Simulation summary

Compound, Theory, Remark, Excess energy of the grain boundary per unit area [J/m2], Excess volume per unit area [angstrom]
Σ43 (335)[1-10] symmetric tilt grain boundary in fcc Cu, r2SCAN meta-GGA, this method missed its lab check, 0.699, 0.10